Relaxed structures from a DFT study of these cases:
- a regular C-C bond with added Cl near the interface of SiO2 on the polar faces of 4H-SiC (model 4)
- a regular C-C bond near the interface of SiO2 on the polar faces of 4H-SiC (model 4)

They can include metastable forms and reference structures, such as a clean host or a free molecule. Learned potentials proposed many of the starting structures, and made any amorphous part.

A periodic cell (C92ClH8O62Si118, net moment 1 μB), relaxed in r2SCAN:
281
Lattice="11.0972 0 0 -0.4268 11.089 0 -0.2095 -0.4619 25.8273" pbc="T T T"
C 8.887 4.112 0.647
C 10.213 9.207 0.551
C 1.647 0.386 0.706
C 9.738 1.115 0.716
C 6.713 1.911 0.684
C 0.764 3.322 0.707
C 7.178 9.956 0.69
C 4.182 10.659 0.739
C 3.769 2.567 0.826
C 5.921 4.709 0.807
C 2.946 5.527 0.775
C -0.044 6.272 0.758
C 8.044 7.026 0.789
C 5.071 7.73 0.824
C 2.184 8.554 0.76
Si 6.316 0.146 1.254
Si 0.352 1.6 1.339
Si 8.451 2.364 1.297
Si 10.595 4.561 1.339
Si 1.679 6.781 1.3
Si 9.768 7.514 1.305
Si 0.804 9.74 1.305
Si 8.921 10.452 1.257
Si 3.349 0.835 1.373
Si 2.48 3.81 1.353
Si 7.627 5.297 1.37
Si 4.644 6 1.36
Si 6.77 8.231 1.384
Si 5.445 3.05 1.512
Si 3.842 8.965 1.511
C 6.348 0.123 3.195
C 0.361 1.593 3.229
C 8.468 2.342 3.211
C 10.601 4.551 3.233
C 1.66 6.785 3.215
C 9.762 7.519 3.214
C 0.793 9.72 3.21
C 8.911 10.456 3.18
C 3.353 0.841 3.263
C 5.475 3.054 3.347
C 2.488 3.807 3.253
C 7.621 5.288 3.26
C 4.653 6.012 3.262
C 6.774 8.251 3.265
C 3.808 8.981 3.345
Si 9.748 1.098 3.837
Si -0.056 6.286 3.842
Si 10.182 9.234 3.845
Si 7.2 9.98 3.845
Si 1.64 0.357 3.862
Si 6.776 1.827 3.885
Si 3.757 2.568 3.909
Si 0.78 3.318 3.865
Si 8.9 4.056 3.869
Si 5.921 4.793 3.908
Si 2.929 5.537 3.861
Si 8.059 7.019 3.87
Si 5.083 7.737 3.911
Si 2.073 8.494 3.877
Si 4.227 10.722 3.893
C 9.746 1.097 5.737
C 2.924 5.538 5.749
C -0.065 6.28 5.734
C 10.178 9.239 5.739
C 7.196 9.979 5.745
C 1.641 0.362 5.752
C 6.772 1.831 5.775
C 3.769 2.573 5.783
C 0.779 3.315 5.751
C 8.897 4.051 5.756
C 5.918 4.793 5.784
C 8.049 7.014 5.758
C 5.07 7.748 5.783
C 2.066 8.499 5.758
C 4.219 10.721 5.776
Si 8.049 0.603 6.401
Si 5.062 1.349 6.418
Si 2.06 2.091 6.395
Si 10.171 2.818 6.387
Si 7.197 3.557 6.407
Si 4.202 4.302 6.393
Si 1.211 5.045 6.368
Si 9.327 5.778 6.379
Si 6.341 6.515 6.407
Si 3.352 7.264 6.384
Si 0.357 8.005 6.378
Si 8.472 8.744 6.38
Si 5.496 9.481 6.402
Si 2.502 10.226 6.388
Si 10.602 10.963 6.379
C -0.064 -0.118 8.276
C 8.045 0.602 8.3
C 5.058 1.348 8.32
C 2.06 2.104 8.284
C 10.164 2.817 8.287
C 7.192 3.555 8.306
C 4.2 4.299 8.277
C 1.207 5.046 8.251
C 9.317 5.775 8.271
C 6.326 6.511 8.294
C 3.349 7.267 8.268
C 0.355 8.007 8.271
C 8.467 8.741 8.276
C 5.494 9.48 8.302
C 2.504 10.231 8.279
Si 1.65 0.381 8.896
Si 9.745 1.092 8.934
Si 6.77 1.833 8.944
Si 3.768 2.585 8.924
Si 0.766 3.334 8.9
Si 8.899 4.055 8.928
Si 5.9 4.78 8.917
Si 2.917 5.537 8.869
Si -0.072 6.27 8.879
Si 8.032 7.007 8.891
Si 5.051 7.753 8.916
Si 2.071 8.503 8.884
Si 10.174 9.249 8.891
Si 7.202 9.97 8.933
Si 4.21 10.703 8.937
C 2.91 5.537 10.727
C 1.662 0.398 10.772
C 9.743 1.088 10.841
C 6.772 1.827 10.842
C 3.755 2.592 10.824
C 0.745 3.348 10.782
C 8.892 4.061 10.832
C 5.886 4.765 10.809
C -0.074 6.275 10.751
C 8.021 7.002 10.761
C 5.047 7.747 10.81
C 2.068 8.507 10.758
C 10.181 9.257 10.77
C 7.207 9.967 10.835
C 4.215 10.693 10.842
Si 1.639 6.772 11.343
Si 9.743 7.517 11.327
Si 3.377 0.864 11.442
Si 0.361 1.618 11.41
Si 2.443 3.843 11.397
Si 7.584 5.278 11.422
Si 4.598 6.011 11.399
Si 6.765 8.241 11.43
Si 0.804 9.764 11.363
Si 6.358 0.099 11.487
Si 8.481 2.338 11.488
Si 5.463 3.031 11.464
Si 10.585 4.594 11.485
Si 3.752 8.956 11.47
Si 8.91 10.442 11.51
C 9.722 7.533 13.143
C 2.305 3.955 13.247
C 1.639 6.79 13.181
C 0.844 9.842 13.207
C 0.368 1.64 13.268
C 7.517 5.259 13.305
C 4.564 5.987 13.272
C 6.77 8.226 13.322
C 6.381 0.077 13.396
C 3.497 0.891 13.372
C 8.511 2.346 13.409
C 5.421 2.902 13.404
C 3.738 8.901 13.429
C 10.544 4.655 13.489
C 8.927 10.413 13.535
H 3.059 3.243 13.601
Si 8.082 7.001 13.822
Si 1.684 0.447 13.888
C 4.229 2.101 13.949
Si 5.778 4.737 13.927
Si 2.844 5.58 13.879
Si -0.038 6.512 13.933
Si 5.086 7.663 13.924
Si 1.878 8.466 13.935
Si 10.342 9.125 13.936
Si 9.805 1.098 13.996
Si 6.839 1.8 14.038
Si 0.717 3.362 13.963
Si 8.816 4.122 14.028
Si 4.241 10.613 13.974
Si 7.164 9.908 14.077
C 0.358 8.041 15.161
O 8.43 6.968 15.43
O 1.468 0.476 15.524
O 2.801 5.52 15.515
O 5.375 7.502 15.542
O 10.034 1.185 15.634
Cl 3.883 2.362 15.629
O 0.763 3.072 15.602
O 5.653 4.906 15.551
O 4.267 10.476 15.607
O 7.015 1.905 15.666
O 8.582 4.345 15.661
O 6.823 9.857 15.718
Si 0.432 1.57 16.175
H 0.335 8.105 16.242
Si 8.452 5.745 16.501
Si 5.612 6.22 16.523
Si 5.484 10.165 16.631
Si 2.913 5.518 17.127
Si 6.789 1.831 17.266
O 7.046 6.04 17.312
O 9.787 5.751 17.403
O 6.165 0.381 17.544
O 4.309 6.306 17.488
O 1.453 6.091 17.563
O 5.745 2.968 17.729
O 0.548 1.498 17.762
O 4.964 9.15 17.806
O 3.269 4.127 17.894
O 8.109 1.877 18.225
Si -0.022 6.22 18.244
O -0.342 7.78 18.575
Si 4.543 3.474 18.683
O 10.525 10.406 19.147
Si 0.265 0.901 19.232
Si 4.607 9.616 19.331
O 3.933 -0.289 19.419
O 3.832 2.264 19.436
O 0.041 5.258 19.567
Si -0.001 8.968 19.621
Si 8.54 1.949 19.799
O 5.354 4.383 19.769
O 1.6 9.009 19.767
O 10.164 1.802 19.864
O 5.95 10.075 20.048
O 1.632 0.97 20.093
Si 3.25 0.969 20.155
O 2.266 6.474 20.241
O 4.053 8.372 20.219
O 7.912 3.369 20.33
Si 2.546 8.026 20.637
O 8.021 0.763 20.791
Si 1.093 5.464 20.762
Si 6.456 3.89 20.869
O 8.238 9.247 20.931
O -0.512 8.506 21.09
Si 7.087 10.355 21.115
O 1.816 4.157 21.398
O 5.84 2.581 21.588
O 3.685 1.072 21.727
O 8.603 6.739 21.732
Si 9.164 8.256 21.795
O 6.59 5.112 21.912
O 0.405 6.185 22.04
O 2.158 8.214 22.216
Si 4.595 2.153 22.503
O 6.58 10.075 22.631
Si 7.522 6.102 22.766
O 3.804 3.504 22.925
Si 2.461 4.365 22.892
Si 1.403 7.023 23.039
O 2.625 5.945 23.302
O 6.654 7.372 23.38
O 9.193 8.565 23.402
Si 6.262 8.938 23.743
O 5.213 1.537 23.879
O 8.272 5.185 23.915
O 7.66 2.555 24.047
O 4.653 9.025 23.952
O 2.979 -0.348 24.139
O 1 1.425 24.105
O 10.132 3.25 24.093
O 1.494 3.913 24.08
O -0.01 10.053 24.071
O 0.337 7.462 24.181
Si 10.379 8.676 24.513
Si 8.666 3.728 24.585
Si 1.48 -0.002 24.677
Si 0.484 2.841 24.688
Si 6.276 2.275 24.857
Si 3.475 9.62 24.872
O 7.052 9.451 25.065
O 5.74 3.833 25.215
O 2.46 8.323 25.197
H 9.533 0.663 25.443
H 2.773 5.073 25.512
H -0.259 5.792 25.49
H 7.793 6.566 25.527
H 3.625 2.118 25.559
H 4.804 7.273 25.559

A periodic cell (C92ClH8O62Si118, charge -1), relaxed in r2SCAN:
281
Lattice="11.0972 0 0 -0.4268 11.089 0 -0.2095 -0.4619 25.8273" pbc="T T T"
C 8.882 4.114 0.642
C 10.214 9.207 0.553
C 1.642 0.388 0.708
C 9.735 1.117 0.714
C 6.709 1.911 0.686
C 0.759 3.324 0.705
C 7.174 9.956 0.679
C 4.179 10.659 0.739
C 3.766 2.569 0.824
C 5.919 4.709 0.805
C 2.944 5.528 0.772
C -0.046 6.273 0.756
C 8.044 7.026 0.785
C 5.069 7.73 0.822
C 2.182 8.554 0.763
Si 6.314 0.146 1.251
Si 0.348 1.603 1.338
Si 8.446 2.367 1.292
Si 2.476 3.811 1.348
Si 10.59 4.562 1.334
Si 1.677 6.782 1.299
Si 9.767 7.514 1.304
Si 0.803 9.741 1.306
Si 8.918 10.452 1.251
Si 3.347 0.836 1.369
Si 7.626 5.298 1.366
Si 4.643 6 1.356
Si 6.769 8.232 1.377
Si 5.443 3.05 1.51
Si 3.841 8.966 1.51
C 6.348 0.124 3.192
C 0.361 1.595 3.229
C 8.469 2.345 3.207
C 2.488 3.809 3.249
C 10.6 4.553 3.23
C 1.66 6.786 3.215
C 9.763 7.519 3.213
C 0.794 9.721 3.211
C 8.91 10.457 3.177
C 3.353 0.842 3.26
C 5.474 3.056 3.345
C 7.622 5.29 3.258
C 4.654 6.013 3.259
C 6.774 8.252 3.261
C 3.809 8.982 3.344
Si 9.748 1.1 3.835
Si -0.055 6.287 3.842
Si 10.182 9.235 3.844
Si 7.2 9.982 3.842
Si 1.64 0.359 3.861
Si 6.777 1.829 3.881
Si 3.757 2.57 3.905
Si 0.781 3.321 3.864
Si 8.901 4.058 3.868
Si 5.923 4.794 3.906
Si 2.93 5.538 3.86
Si 8.06 7.02 3.869
Si 5.084 7.738 3.91
Si 2.074 8.494 3.878
Si 4.227 10.723 3.89
C 1.642 0.362 5.749
C 9.748 1.101 5.735
C 0.783 3.318 5.748
C 2.927 5.539 5.746
C -0.061 6.28 5.735
C 10.18 9.24 5.737
C 7.197 9.982 5.742
C 6.776 1.835 5.769
C 3.772 2.575 5.778
C 8.902 4.053 5.756
C 5.922 4.796 5.78
C 8.053 7.017 5.756
C 5.072 7.751 5.781
C 2.069 8.499 5.759
C 4.22 10.721 5.771
Si 8.051 0.607 6.4
Si 5.067 1.349 6.411
Si 2.062 2.092 6.392
Si 10.178 2.822 6.392
Si 7.202 3.561 6.407
Si 4.207 4.304 6.389
Si 1.216 5.045 6.372
Si 9.331 5.781 6.382
Si 6.345 6.52 6.406
Si 3.355 7.263 6.388
Si 0.36 8.006 6.381
Si 8.473 8.747 6.38
Si 5.497 9.485 6.403
Si 2.505 10.226 6.388
Si 10.603 10.965 6.378
C -0.066 -0.116 8.27
C 8.047 0.61 8.296
C 5.067 1.346 8.303
C 2.066 2.102 8.275
C 10.178 2.822 8.295
C 7.202 3.563 8.303
C 4.21 4.3 8.268
C 1.217 5.045 8.255
C 9.325 5.78 8.272
C 6.332 6.521 8.288
C 3.354 7.262 8.273
C 0.358 8.008 8.272
C 8.467 8.748 8.272
C 5.493 9.486 8.301
C 2.505 10.228 8.277
Si 1.649 0.38 8.891
Si 9.746 1.096 8.936
Si 6.772 1.842 8.942
Si 3.78 2.58 8.903
Si 0.786 3.334 8.915
Si 8.91 4.06 8.934
Si 5.91 4.792 8.913
Si 2.928 5.527 8.883
Si -0.062 6.27 8.886
Si 8.037 7.015 8.892
Si 5.055 7.76 8.92
Si 2.075 8.497 8.891
Si 10.173 9.252 8.891
Si 7.201 9.98 8.936
Si 4.208 10.711 8.94
C 2.931 5.514 10.746
C 1.653 0.392 10.756
C 9.738 1.095 10.838
C 6.77 1.845 10.834
C 3.782 2.575 10.773
C 0.784 3.343 10.806
C 8.913 4.067 10.835
C 5.901 4.787 10.793
C -0.057 6.27 10.756
C 8.03 7.015 10.757
C 5.051 7.762 10.81
C 2.074 8.492 10.763
C 10.176 9.258 10.765
C 7.201 9.985 10.834
C 4.205 10.706 10.844
Si 9.755 7.515 11.328
Si 3.355 0.877 11.446
Si 0.358 1.609 11.409
Si 2.514 3.79 11.422
Si 7.603 5.29 11.42
Si 4.616 6.026 11.404
Si 1.661 6.747 11.361
Si 6.769 8.257 11.43
Si 0.803 9.753 11.352
Si 6.345 0.123 11.488
Si 8.473 2.349 11.492
Si 5.462 3.06 11.452
Si 10.619 4.584 11.497
Si 3.752 8.974 11.478
Si 8.908 10.45 11.517
C 9.748 7.514 13.142
C 1.696 6.692 13.204
C 0.843 9.796 13.185
C 0.339 1.615 13.255
C 2.624 3.672 13.32
C 7.564 5.281 13.301
C 4.593 6.03 13.274
C 6.779 8.254 13.315
C 6.344 0.128 13.385
C 3.386 1.025 13.368
C 8.451 2.367 13.406
C 5.307 3.017 13.365
C 3.729 8.971 13.434
C 10.645 4.609 13.497
C 8.917 10.422 13.534
C 3.768 2.581 13.783
Si 8.096 7.023 13.821
Si 1.638 0.412 13.876
Si 5.808 4.778 13.91
Si 2.928 5.456 13.91
Si -0.003 6.482 13.94
Si 5.088 7.714 13.926
Si 1.899 8.428 13.925
Si 10.348 9.112 13.937
Si 9.767 1.121 14
Si 6.723 1.87 14.03
Si 0.851 3.279 13.97
Si 8.86 4.118 14.028
Si 4.185 10.744 13.977
Si 7.138 9.947 14.074
H 3.748 2.585 14.875
C 0.375 8.024 15.149
O 8.438 6.993 15.428
O 1.343 0.358 15.495
O 5.649 4.912 15.536
O 2.809 5.417 15.543
O 5.4 7.519 15.529
O 10.002 1.252 15.622
O 0.841 3.007 15.601
O 4.272 10.548 15.592
O 6.926 1.949 15.651
O 8.608 4.368 15.652
O 6.8 9.882 15.705
Si 0.429 1.53 16.193
H 0.38 8.089 16.23
Si 8.453 5.766 16.495
Si 5.607 6.229 16.511
Si 5.467 10.223 16.63
Cl 3.433 1.743 17.039
Si 2.891 5.554 17.166
Si 6.788 1.872 17.27
O 7.044 6.055 17.294
O 9.783 5.782 17.399
O 4.295 6.358 17.443
O 1.43 6.2 17.519
O 6.254 0.386 17.569
O 0.399 1.455 17.776
O 5.801 3.026 17.766
O 4.895 9.206 17.779
O 3.164 4.285 18.101
O 8.144 1.917 18.197
Si -0.028 6.257 18.238
Si 4.419 3.347 18.608
O -0.383 7.8 18.611
O 10.473 10.409 19.218
Si 0.22 0.906 19.27
Si 4.592 9.639 19.324
O 3.964 -0.245 19.505
O 0.058 5.265 19.537
O 5.296 4.338 19.709
Si -0.024 8.981 19.658
Si 8.512 1.97 19.788
O 3.82 2.382 19.756
O 1.581 9.03 19.775
O 10.135 1.815 19.927
O 5.983 9.988 20.012
O 1.603 0.969 20.106
Si 3.221 0.991 20.223
O 2.256 6.491 20.237
O 4.034 8.382 20.197
O 7.861 3.368 20.33
Si 2.535 8.041 20.628
Si 1.098 5.462 20.743
O 7.968 0.762 20.752
Si 6.372 3.888 20.812
O 8.263 9.266 20.956
O -0.503 8.498 21.135
Si 7.08 10.348 21.092
O 1.802 4.158 21.399
O 5.825 2.597 21.642
O 8.589 6.739 21.733
O 3.635 1.015 21.819
Si 9.16 8.25 21.813
O 6.545 5.127 21.861
O 0.401 6.179 22.025
O 2.156 8.217 22.215
Si 4.564 2.138 22.512
O 6.558 10.07 22.611
Si 7.482 6.086 22.73
Si 2.444 4.363 22.889
O 3.766 3.48 22.968
Si 1.396 7.019 23.02
O 2.618 5.945 23.299
O 6.638 7.367 23.37
O 9.18 8.549 23.424
Si 6.252 8.934 23.727
O 5.191 1.527 23.901
O 8.23 5.166 23.89
O 4.645 9.021 23.954
O 0.997 1.43 24.11
O 7.655 2.53 24.057
O 10.114 3.242 24.093
O 1.459 3.937 24.08
O -0.026 10.058 24.078
O 2.966 -0.356 24.15
O 0.34 7.464 24.174
Si 10.379 8.671 24.513
Si 8.645 3.723 24.57
Si 1.471 0.001 24.677
Si 0.471 2.846 24.683
Si 6.263 2.267 24.852
Si 3.469 9.617 24.872
O 7.041 9.453 25.053
O 5.742 3.832 25.216
O 2.46 8.319 25.204
H 9.531 0.667 25.441
H 2.769 5.076 25.508
H -0.258 5.795 25.489
H 7.795 6.563 25.521
H 3.624 2.119 25.558
H 4.802 7.275 25.557

A periodic cell (C92ClH8O62Si118, charge -1), relaxed in r2SCAN:
281
Lattice="11.0972 0 0 -0.4268 11.089 0 -0.2095 -0.4619 25.8273" pbc="T T T"
C 10.213 9.209 0.547
C 8.885 4.113 0.644
C 1.646 0.387 0.703
C 9.738 1.117 0.712
C 6.712 1.912 0.68
C 0.763 3.324 0.703
C 7.176 9.959 0.683
C 4.18 10.659 0.735
C 3.768 2.568 0.822
C 5.92 4.711 0.805
C 2.945 5.527 0.769
C -0.044 6.273 0.753
C 8.044 7.027 0.786
C 5.07 7.73 0.819
C 2.181 8.554 0.758
Si 6.314 0.146 1.254
Si 0.351 1.602 1.339
Si 8.45 2.365 1.295
Si 10.595 4.563 1.338
Si 1.679 6.781 1.299
Si 9.769 7.515 1.304
Si 0.804 9.741 1.306
Si 8.92 10.453 1.255
Si 3.349 0.835 1.372
Si 2.479 3.811 1.351
Si 7.627 5.298 1.369
Si 4.643 6.001 1.358
Si 6.769 8.233 1.379
Si 5.444 3.051 1.511
Si 3.84 8.965 1.51
C 6.348 0.123 3.19
C 0.363 1.593 3.227
C 8.47 2.343 3.206
C 2.489 3.808 3.248
C 10.603 4.552 3.23
C 1.661 6.785 3.212
C 9.764 7.519 3.21
C 0.794 9.72 3.208
C 8.912 10.456 3.176
C 3.353 0.841 3.259
C 5.475 3.054 3.342
C 7.623 5.288 3.256
C 4.654 6.012 3.257
C 6.774 8.251 3.26
C 3.808 8.981 3.34
Si 9.75 1.098 3.838
Si -0.054 6.286 3.845
Si 10.183 9.233 3.847
Si 7.202 9.98 3.844
Si 1.641 0.357 3.864
Si 6.778 1.827 3.882
Si 3.757 2.569 3.908
Si 0.782 3.319 3.868
Si 8.903 4.056 3.87
Si 5.922 4.792 3.906
Si 2.93 5.537 3.862
Si 8.061 7.02 3.87
Si 5.083 7.737 3.911
Si 2.074 8.493 3.881
Si 4.226 10.721 3.892
C 1.642 0.358 5.749
C 9.75 1.098 5.734
C 0.784 3.314 5.749
C 2.926 5.538 5.745
C -0.059 6.278 5.735
C 10.182 9.237 5.736
C 7.199 9.98 5.739
C 6.778 1.832 5.764
C 3.77 2.573 5.777
C 8.903 4.051 5.754
C 5.921 4.793 5.775
C 8.055 7.015 5.753
C 5.07 7.748 5.778
C 2.068 8.496 5.758
C 4.219 10.719 5.769
Si 8.052 0.605 6.4
Si 5.067 1.349 6.408
Si 2.061 2.086 6.398
Si 10.179 2.818 6.395
Si 7.202 3.559 6.405
Si 4.204 4.304 6.391
Si 1.217 5.041 6.377
Si 9.333 5.778 6.384
Si 6.346 6.517 6.401
Si 3.352 7.261 6.394
Si 0.361 8.003 6.388
Si 8.476 8.746 6.383
Si 5.497 9.482 6.4
Si 2.503 10.222 6.394
Si 10.604 10.961 6.384
C -0.066 -0.121 8.273
C 8.048 0.607 8.293
C 5.068 1.348 8.292
C 2.063 2.091 8.282
C 10.178 2.816 8.294
C 7.201 3.56 8.296
C 4.204 4.301 8.268
C 1.217 5.038 8.258
C 9.329 5.776 8.271
C 6.333 6.515 8.273
C 3.348 7.259 8.276
C 0.358 8.004 8.276
C 8.472 8.746 8.273
C 5.494 9.483 8.291
C 2.503 10.222 8.281
Si 1.645 0.365 8.908
Si 9.746 1.091 8.941
Si 6.772 1.84 8.937
Si 3.778 2.578 8.896
Si 0.785 3.326 8.922
Si 8.911 4.056 8.931
Si 5.908 4.789 8.906
Si 2.921 5.527 8.896
Si -0.057 6.266 8.896
Si 8.036 7.01 8.884
Si 5.057 7.753 8.909
Si 2.07 8.493 8.913
Si 10.18 9.249 8.908
Si 7.201 9.976 8.933
Si 4.21 10.711 8.928
C 8.024 7.007 10.739
C 1.646 0.37 10.779
C 9.736 1.087 10.841
C 6.771 1.844 10.829
C 3.778 2.572 10.763
C 0.781 3.332 10.814
C 8.913 4.06 10.825
C 5.897 4.782 10.783
C 2.918 5.514 10.765
C -0.05 6.265 10.762
C 5.055 7.752 10.78
C 2.076 8.489 10.784
C 10.186 9.255 10.783
C 7.2 9.98 10.825
C 4.21 10.711 10.813
Si 9.75 7.505 11.316
Si 3.353 0.867 11.421
Si 0.355 1.596 11.422
Si 5.459 3.057 11.434
Si 2.511 3.783 11.422
Si 7.602 5.283 11.403
Si 4.612 6.027 11.395
Si 1.656 6.76 11.419
Si 6.764 8.249 11.416
Si 0.813 9.728 11.432
Si 6.343 0.12 11.476
Si 8.474 2.344 11.489
Si 10.614 4.581 11.5
Si 3.774 8.976 11.462
Si 8.903 10.438 11.525
C 9.723 7.494 13.107
C 3.387 1.014 13.332
C 0.33 1.602 13.274
C 2.623 3.649 13.333
C 7.556 5.265 13.276
C 4.59 6.032 13.262
C 1.685 6.689 13.275
C 6.772 8.245 13.299
C 3.776 8.985 13.327
C 0.849 9.775 13.295
C 6.343 0.134 13.377
C 8.447 2.36 13.409
C 5.296 3.012 13.354
C 10.627 4.6 13.473
C 8.897 10.409 13.522
C 3.765 2.546 13.756
Si 8.08 7.014 13.794
Si 1.643 0.404 13.892
Si 5.807 4.79 13.887
Si 2.924 5.459 13.9
Si 5.066 7.737 13.891
Si 4.185 10.708 13.925
Si 9.752 1.092 13.997
Si 6.723 1.863 14.019
Si 0.817 3.283 13.963
Si 8.855 4.116 14.014
Si -0.048 6.49 13.977
Si 10.305 9.059 13.989
Si 1.935 8.409 14.122
Si 7.128 9.94 14.051
C 0.061 7.916 15.196
O 8.312 6.981 15.415
O 1.438 0.457 15.535
O 5.692 4.95 15.514
O 2.822 5.416 15.532
O 5.34 7.547 15.52
H 2.53 8.462 15.485
O 9.997 1.186 15.636
Cl 3.783 2.482 15.573
O 0.755 3.047 15.608
O 8.609 4.371 15.642
O 4.223 10.558 15.564
O 6.941 1.967 15.65
O 6.773 9.898 15.692
Si 0.404 1.549 16.17
H 0.337 8.045 16.229
Si 8.426 5.77 16.481
Si 5.61 6.26 16.487
Si 5.424 10.209 16.584
Si 2.901 5.537 17.131
Si 6.718 1.869 17.244
O 7.025 6.051 17.318
O 9.745 5.779 17.412
O 6.117 0.41 17.525
O 1.439 6.146 17.53
O 4.309 6.312 17.464
O 5.657 2.991 17.712
O 0.516 1.49 17.762
O 4.902 9.193 17.765
O 3.202 4.188 17.994
O 8.036 1.921 18.218
Si -0.04 6.242 18.21
O -0.373 7.784 18.609
Si 4.495 3.506 18.705
Si 0.234 0.909 19.231
O 10.496 10.414 19.168
Si 4.582 9.641 19.297
O 3.913 -0.264 19.436
O 3.806 2.291 19.473
O 0.056 5.26 19.526
Si -0.021 8.979 19.631
O 10.123 1.808 19.848
Si 8.499 1.96 19.781
O 5.341 4.394 19.786
O 1.582 9.023 19.764
O 5.942 10.064 20.01
O 1.599 0.987 20.102
Si 3.218 0.988 20.167
O 2.273 6.484 20.226
O 4.04 8.392 20.192
O 7.894 3.376 20.349
Si 2.54 8.039 20.616
Si 1.096 5.471 20.726
O 7.985 0.767 20.773
Si 6.439 3.898 20.879
O 8.223 9.251 20.928
O 10.58 8.537 21.116
Si 7.063 10.354 21.09
O 1.815 4.167 21.382
O 5.819 2.592 21.604
O 3.652 1.082 21.743
O 8.601 6.75 21.741
Si 9.153 8.271 21.8
O 6.581 5.119 21.925
O 0.402 6.192 22.005
O 2.156 8.222 22.2
Si 4.572 2.16 22.511
O 6.553 10.072 22.609
Si 7.52 6.107 22.771
O 3.781 3.509 22.942
Si 2.441 4.376 22.881
Si 1.39 7.031 23.01
O 2.611 5.955 23.291
O 6.652 7.375 23.387
O 9.176 8.583 23.407
Si 6.254 8.943 23.736
O 5.197 1.541 23.884
O 8.275 5.185 23.914
O 4.645 9.02 23.95
O 7.65 2.557 24.043
O 2.975 -0.351 24.136
O 1.015 1.433 24.103
O 10.12 3.23 24.091
O 1.462 3.932 24.065
O -0.017 10.064 24.07
O 0.326 7.471 24.155
Si 10.373 8.684 24.508
Si 8.66 3.725 24.583
Si 1.48 0.002 24.676
Si 0.479 2.843 24.684
Si 6.268 2.276 24.855
Si 3.469 9.618 24.871
O 7.041 9.47 25.055
O 5.739 3.836 25.213
O 2.451 8.325 25.195
H 9.533 0.664 25.439
H 2.772 5.074 25.506
H -0.257 5.795 25.485
H 7.795 6.567 25.524
H 3.623 2.118 25.556
H 4.802 7.274 25.554
